Computed values

Compound	Space group	System	Functional	Remark	Result
wurtzite AlN co-doped with Ga (12.5% of cation sites) and La (12.5% of cation sites)	-	zero stress, single Al$_{36}$Ga$_{6}$La$_{6}$N$_{48}$ SQS, homogeneous polarization switching via the nonpolar h-BN-like phase	r2SCAN+rVV10	this method missed its lab check; real films switch at far lower fields	intrinsic coercive field from max. dE/dP along the path, forward switching 31.6 MV/cm; E$_{c}$ (intrinsic, max. path slope, backward) 31.7 MV/cm
ScAl	Pm-3m	Li migration by the vacancy mechanism, on Sc's site, paired with a vacancy of Sc, rich limits set by the pure elements or spontaneous vacancies, ignoring other compounds	RPBE on r2SCAN geometries	the same calculation in r2SCAN missed its lab check; the whole cell distorts, so it may depend on the cell's size; an upper bound; diffusion in real samples may be far faster	activation energy of diffusion with equilibrium vacancies, Sc-rich 2.53 eV; activation energy of diffusion with equilibrium vacancies, Al-rich 1.67 eV
MgZnO$_{2}$ (magnesium zinc oxide)	Pmc2$_{1}$, No. 26	antimony incorporated on the magnesium sublattice (SbMg), ordered alloy	DD-RSH-CAM	the host's gap may be too wide	(3+/+) transition level above the valence band 3.27 eV; (3+/+) transition level below the conduction band 2.47 eV
H/Si$_{0.5}$Ge$_{0.5}$(100)-(2×1) with two H per dimer, one on each atom	-	Si atom (in Cl3Si; bonded to 3 Cl, and to Si of the surface) of the adsorbed product of the step Si-H* + SiCl4 → Si-SiCl3* + HCl, 0.82 nm⁻² coverage	r2SCAN on r2SCAN+rVV10 geometries	one random arrangement of the alloy; the product may have lower forms	ground-state Bader charge of Si 1.82 e; final-state partial charge on Si from Bader analysis, including the charge of the core hole 1.30 e; Bader electrons gained by the adsorbate upon core-hole creation (overestimates the charge transfer) 0.54
a 6-atom Cu cluster on bare Ge(100), with buckled dimers (p(2×2))	-	lowest form found, unreacted with the surface	r2SCAN+rVV10	this method missed its lab check; includes a change of depth between the clusters; rests on an intact structure that is metastable against reacting with the surface	binding energy relative to separate adsorbed clusters of 4 and 2 atoms (positive if bound) 0.13 eV; binding energy relative to separate adsorbed clusters of 3 and 3 atoms (positive if bound) 0.54 eV
adsorbed PF$_{3}$ on RhAl(110) (mixed Al/Rh termination, Al(CH$_{3}$) precoverage 5.9 nm⁻²)	-	1.01 nm² of surface per periodic cell	rev-vdW-DF2	this method missed its lab check on clean surfaces; the layer rearranges into a higher form than its reference, and a lower one may exist	energy of adsorption (negative = exothermic) -0.90 eV; E$_{ads}$ − E$_{ads}$(clean surface), positive if weaker 0.84 eV
HfO$_{4}$Si	I4$_{1}$/amd, No. 141	silicon antisite on the hafnium site (SiHf), total spin moment of 1 μB in the +1 charge state and 0 μB in the 0 charge state	HSE06 hybrid DFT	the same atoms are lower as another defect; such barriers missed their lab check, and real ones can be far lower	classical thermal barrier for hole capture from the 1D configuration-coordinate model, starting charge state 0 0.02 eV; hole capture barrier from Marcus theory (initial charge state 0) 0.04 eV
amorphous In-Ga-Zn oxide (In:Ga:Zn = 5:1:6)	-	O atom (bonded to 1 In, 1 Ga and 1 Zn; 2.56 Å from the defect) at interstitial H (charge -1; as a hydroxyl; nearest metals Zn at 2.4 Å, Zn at 2.4 Å, In at 2.6 Å, In at 2.7 Å and Ga at 3.1 Å)	r2SCAN meta-GGA	such values missed their lab check; a learned potential made the glass; it may ionize in a larger cell; metals trap two of the electrons, and in HSE06 such forms are almost never as stable as charge +1	¹⁷O QCC (C_Q) 5.01 MHz; asymmetry parameter of the nuclear quadrupole interaction 0.44
transition state of the gas-phase reaction MoH2Cp2 + HOSiH2OSiH2OH → MoH(OSiH2OSiH2OH)Cp2 + H2	-	singlet path; path: direct proton transfer from the second OH; second reactant: a molecular model of a pair of neighbouring silanols; surface modeled: silica	ωB97X-D3(BJ)	-	imaginary-mode wavenumber (magnitude) 599 cm-1; Mo–O distance for the extra bond between the two reactants 2.86 Å; MBO(Mo–O) for the additional bond between reactants 1 and 2 0.19; Mo–H distance for the extra bond between the two reactants 2.37 Å; MBO(Mo–H) for the additional bond between reactants 1 and 2 0.17; sum of Hirshfeld atomic charges Σq over the fragment from reactant 1 0.63 e
SiH(CH$_{3}$)$_{3}$ on Mo(110) in the presence of preadsorbed Cp (2.3 × 10¹⁴ cm⁻²)	-	1.75 nm² of surface per periodic cell	rev-vdW-DF2	an adsorbed state may be short-lived	q$_{Bader}$(ads) -0.05 e; work function change upon adsorption, ΔΦ -0.12 eV; largest harmonic frequency of the adsorbed species 3023 cm-1
H2O adsorbed on Ru(0001) precovered with 1.9 (MeCp) per nm²	-	1.59 nm² cell	rev-vdW-DF2	-	q$_{Bader}$(ads) -0.02 e; work function change upon adsorption, ΔΦ -0.07 eV; largest harmonic frequency of the adsorbed species 3490 cm-1
wurtzite OZn	-	complex formed by copper incorporated on the zinc sublattice and sulfur incorporated on the oxygen sublattice (CuZn–SO), charge +2, spin 1/2, about C1 symmetry, nucleus: S with 1 O at 1.65 Å, 1 Cu at 2.18 Å and 2 Zn at 2.38 to 2.41 Å, part of the defect, 2.18 Å from the atom with the most spin	DD-PBE0 on HSE06 geometries	the isotropic part lacks core polarization	isotropic component of the sulfur-33 hyperfine interaction 41.5 MHz; ³³S axial hyperfine coupling constant b (where A∥ = a + 2b) 22.9 MHz
N$_{2}$OSi$_{2}$	Cmc2$_{1}$, No. 36	sinoite-type, axes ordered c < b < a, [100] uniaxial tension, transverse and shear stresses relaxed	HSE06 on r2SCAN geometries	the same calculation in r2SCAN missed its lab check; in r2SCAN an instability sets in before the peak	estimated ideal tensile strength σ$_{ideal}$ at the r2SCAN peak-stress strain 78.7 GPa
zincblende GaP	-	complex formed by nitrogen incorporated on the phosphorus sublattice and oxygen incorporated on the phosphorus sublattice (NP–OP), charge 0, spin 1/2, about Cs symmetry, nucleus: Ga with 4 P at 2.36 Å, 3.89 Å from the atom with the most spin, mean of 2 alike	HSE06 hybrid DFT	-	Voronoi spin population of the atom 0.019 electrons; s-orbital spin population in the atom's PAW sphere 0.005 electrons; p contribution to the site's PAW-sphere spin magnetisation 0.008 electrons; d-orbital spin population in the atom's PAW sphere 0.004 electrons
CH$_{3}$ on CO/Ir(211) at a precoverage of 9.1 CO/nm²	-	1.09 nm² of surface per periodic cell	rev-vdW-DF2	-	q$_{Bader}$(ads) -0.09 e; work function change upon adsorption, ΔΦ -0.05 eV; largest harmonic frequency of the adsorbed species 3073 cm-1
the aqueous cleavage of the Si-Si bond of Si(SiH3)2(OH)-SiH3 (a cluster model of silicon) by OH⁻	-	no further explicit waters, etchant at 1 mol/L, associative path	DLPNO-CCSD(T)/CBS//B3LYP-D4 plus ωB97M-V/SMD solvation	this method missed its lab check; with so few waters the separated reactants lie too high, so the etchant seems too reactive	Gibbs free energy of the reactant complex relative to the separated reactants at 25 °C -55.6 kJ mol⁻¹; activation free energy ΔG‡ from the isolated reactants to TS1 at 25 °C (H transfer with formation of the Si-O bond) 10.7 kJ mol⁻¹; free-energy difference at 25 °C (first intermediate, an adduct, minus separated reactants) -35.6 kJ mol⁻¹; Gibbs energy change from the separated reactants to transition state 2 (Si–Si bond scission) at 25 °C -21.2 kJ mol⁻¹; Gibbs free energy change at 25 °C from the separated reactants to the second intermediate, with the bond broken and a new group bonded to the central atom -43.1 kJ mol⁻¹; Gibbs free energy of TS3 (H transfer) relative to the separated reactants at 25 °C -35.9 kJ mol⁻¹
Rh	Fm$\bar{3}$m, No. 225	interstitial O paired with Cu substituting for Rh, cell with 108 lattice sites, defect–defect distance 4.20 Å, 1 bridging host atom, O 4-fold coordinated to Rh	r2SCAN meta-GGA	-	change in total relaxation volume on association of the two defects -0.3 Å^3; maximum displacement d$_{max}$ of the host atoms 0.32 Å; partial charge on copper from Bader analysis 0.23 e; d$_{min}$(Cu-Rh) 2.51 Å; off-center displacement of Cu 0.09 Å; partial charge on oxygen from Bader analysis -0.85 e
Ga-Zn-O in the amorphous phase (Ga:Zn at. ratio 1:1)	-	Zn atom (bonded to 4 O at 1.94 to 2.11 Å), defect-free quenched configuration #3	LAK on r2SCAN geometries	such values missed their lab check; a learned potential made the glass; the sign means little, as η is near 1	⁶⁷Zn quadrupolar coupling constant C_Q 29.1 MHz
an O vacancy near the interface of amorphous La2O3 on amorphous SiO2	-	6.0 Å into the amorphous SiO2 from interface 1, at a site bonded to 2 Si	HSE06 hybrid DFT	one site in one model; this method missed its lab check	isotropic part of the 29Si hyperfine tensor at the atom with the largest spin, charge state -1 -1041.8 MHz
hydrolytic cleavage of the Ge–O bond in a Ge(OH)$_{3}$-OSiH$_{3}$ cluster representing the oxide of SiGe in water	-	4 additional explicit water molecules, pure water, associative mechanism	r2SCAN-D4/SMD//B3LYP-D4	this method missed its lab check	Gibbs energy of activation at 25 °C taken as the largest increase from the reactants or any preceding minimum 35.7 kJ mol⁻¹; base-10 logarithm of the per-bond Eyring rate (s⁻¹) in neat water at 25 °C 6.5
HfZrO$_{4}$ (hafnium zirconium oxide)	P$\bar{1}$, No. 2	erbium incorporated on the zirconium sublattice (ErZr), ordered alloy	r2SCAN meta-GGA	this charge state isn't settled	QTAIM charge of the Er atom with the defect in the +3 charge state 2.21 e
monoclinic Ga$_{2}$O$_{3}$	-	complex formed by carbon incorporated on the oxygen sublattice and an oxygen-site vacancy (CO–VO), charge -1, spin 1/2, on the O site with 3 Ga at a mean 1.91 Å and the O site with 4 Ga at a mean 2.01 Å, about Cs symmetry, nucleus: Ga with 3 O at 1.86 to 1.89 Å, with the most spin	PBEsol on HSE06 geometries	this charge is never the stable one	⁶⁹Ga quadrupole coupling constant -10.3 MHz; Voronoi spin population of the atom 0.462 electrons
GaN(10-10), with one OH on each top Ga and one H on each top N, after adsorbing 6.1 HF per nm²	-	removal of one surface atom as GaF3(g), 0.99 nm² cell	HSE06//r2SCAN+rVV10	not checked against measurements; a rebuilt layer, which a real surface needn't reach; an upper bound	energy required for removal at the least strongly held site found, any ligands being taken from the surface 5.35 eV
amorphous In2O3	-	reaction In-O + H2S → In-SH + H-O of one molecule with one In-O bond, at one 2.15 Å bond picked as typical, with the attacked In bonded to 6 O, and the leaving O to 3 In at angles of 90° and 119° to the bond	rev-vdW-DF2 on r2SCAN+rVV10 geometries	the same calculation in r2SCAN+rVV10 missed its lab check on reaction energies; a learned potential made the glass; other bonds change too; the search is unsure in glasses with a metal; the molecule falls apart with no barrier	energy of the product minus that of the free molecule plus the empty glass 1.90 eV
Ga-Zn-O in the amorphous phase (Ga:Zn at. ratio 5:1)	-	Ga atom (neighbours O at 1.92, 1.96 and 1.99 Å; H at 1.61 and 1.87 Å; nearest metal Ga at 3.02 Å; 1.61 Å from the defect) at an O vacancy holding two H (charge 0; as two H on metals; the missing O was bonded to 2 Ga and 1 Zn; nearest metals Ga at 1.7 Å, Ga at 1.9 Å, Zn at 2.0 Å, Ga at 3.0 Å and Ga at 3.2 Å)	r2SCAN meta-GGA	such values missed their lab check; a learned potential made the glass	gallium-71 quadrupolar coupling C_Q -27.1 MHz; asymmetry parameter of the nuclear quadrupole interaction 0.80
amorphous In-Ga oxide (In:Ga = 1:5)	-	Ga atom (bonded to 4 O and 1 H; to 4 O without the defect; 1.73 Å from the defect) at an O vacancy holding one H (charge +1; as H on metal; the missing O was bonded to 1 In and 2 Ga; nearest metals Ga at 1.7 Å, Ga at 1.8 Å, In at 2.6 Å, Ga at 3.3 Å and In at 3.7 Å)	r2SCAN meta-GGA	not checked against measurements; a learned potential made the glass; without the cell's charged background, about 0.2 eV higher per unit of positive charge; with the core hole its sign may differ	initial-state Ga 1s binding energy relative to the average for gallium in the defect-free film 0.67 eV; ΔE$_{B}$(Ga 1s, initial state) with respect to the same site in the defect-free cell 0.66 eV
amorphous SiO2 between W(110) electrodes with 1.8 more O per nm²	-	O atom (bonded to 1 Si at 1.64 Å and 2 W at 2.07 to 2.20 Å; 2.5 Å from the defect's centre; 1.6 Å into the amorphous SiO2 from the electrode's outer plane) at a W vacancy (in the electrode's outer plane) in a stack	LAK ΔSCF on r2SCAN geometries	atoms' shifts narrowly missed their lab check; one small model of the interface; the stack has a lower, rebuilt form; the oxide's binding energies are probably too high	O 1s BE (vs. E$_{F}$, calibrated to one measured line) 531.42 eV
α-cristobalite SiO2(101) with 4.9 F per nm²	-	etch step (*O)SiF3 + Cl(g) → *O• + SiClF3(g) (Cl• breaking the last Si-O back bond, from the Si side; once the site has reacted with 2 HF), 1.63 nm² cell	transition-state theory on r2SCAN+rVV10	this method missed its lab check on barriers; semilocal DFT tends to lower or remove radicals' barriers; the products lie above the transition state; without the halogen atom's spin-orbit coupling	log10 of the rate per empty site in s⁻¹ for gas-phase reactant at 1 Torr crossing the barrier at 25 °C -14.6; log10 of the rate per empty site in s⁻¹ for gas-phase reactant at 1 Torr crossing the barrier at 250 °C -6.6; log10 of the rate per empty site in s⁻¹ for gas-phase reactant at 1 Torr crossing the barrier at 600 °C -2.2
cubic O$_{3}$Y$_{2}$	-	antimony incorporated on the yttrium sublattice (SbY), at the Y site with 6 O neighbors (average distance 2.28 Å), spin moment 0 μB in the -2 charge state and 1 μB in the -3 charge state	DD-r2SCAN	it has rearranged away from the named sites; one charge is never the lowest (negative U)	total mass-weighted distortion ΔQ (-2/-3) 8.70 amu^½ Å; maximum displacement of any atom between the q = -2 and q = -3 geometries 0.72 Å
h-BN	P63/mmc	Be on B's site next to C on N's site, at the measured lattice, charge +1, spin 1/2, about Cs symmetry, nucleus: B with 2 N at 1.43 to 1.44 Å and 1 C at 1.53 Å, 2.94 Å from the atom with the most spin, mean of 2 alike	HSE06 hybrid DFT	in a test radical the isotropic part was over 25% off the all-electron value	¹¹B isotropic HFCC 10.1 MHz; ¹¹B anisotropic hyperfine constant b (A∥ = a + 2b) -1.47 MHz
wurtzite AlN	P63mc	Ge on Al's site next to a vacancy of Al, charge -1, spin 1/2, about Cs symmetry, nucleus: Al with 4 N at 1.87 to 1.91 Å, 1.87 Å from the atom with the most spin	DD-PBE0 on HSE06 geometries	-	aluminum-27 nuclear quadrupole coupling eQV_zz/h 5.17 MHz; Voronoi spin population of the atom 0.000 electrons
In-Zn-O in the amorphous phase (In:Zn at. ratio 2:1)	-	O atom (bonded to 1 In and 3 Zn; 2.81 Å from the defect) at an O vacancy holding two H (charge +2; as one H on metal and a hydroxyl; the missing O was bonded to 1 In and 2 Zn; nearest metals Zn at 1.7 Å, In at 2.1 Å, Zn at 2.5 Å, In at 3.4 Å and In at 3.5 Å)	r2SCAN meta-GGA	such values missed their lab check; a learned potential made the glass	¹⁷O QCC (C_Q) 3.59 MHz; asymmetry parameter of the nuclear quadrupole interaction 0.59